r2SCAN meta-GGA gives AgLiH3 [R3c] a mean density of states in a window of roughly ±0.2 eV centred on E_F of 0.108 states/eV per atom.
PBE+D3(BJ) predicts that Si2CGe [P-4m2] (+2% biaxial strain in the (001) plane) has a mean density of states in a window of roughly ±0.2 eV centred on E_F of 0.150 states/eV per atom, a strain energy per atom of 6.814 meV per atom and a half-trace of the in-plane stress tensor (compression negative) of 3.421 GPa.